DFT results

When K2BaMnV2O8 [P-3m1] (+2% biaxial strain in the (11-20) plane) is calculated with AM05+U, the net magnetization is 0.36 μB per atom.

We ran PBEsol+D3(BJ) on RbMgAgTe2 (rubidium magnesium silver telluride) [I-4m2] and found that its formation energy is -0.77 eV/atom.

When Pb3Y2MoO9 (lead yttrium molybdenum oxide) [P-3m1] is calculated with DFT-PBEsol, the formation energy is -2.15 eV/atom.

When Ca4Au2Se (calcium gold selenide) [P2_1/m] is calculated with v2-sregTM, the calculated band gap is 0.00 eV.

When C22H4F8O2 [P-1] is calculated with HISS, the calculated band gap is 2.84 eV.

When Cs2Zn2AsP [P-6m2] is calculated with TPSS, the calculated band gap is 0.48 eV.

We ran DFT (LDA) on GaAs5Se6Te3 [P3m1] ((0001)-plane biaxial strain: +3%) and found that its calculated lowest direct bandgap is 0.300 eV.

We ran hybrid DFT (HSE06) on intermetallic MnTaNb [P3m1] (lattice parameters set to TiTaNb values) and found that its mean density of states in a window of roughly ±0.2 eV centred on EF is 0.617 states/eV per atom and its Fermi velocity averaged over the Fermi surface is 5.616 10⁵ m/s.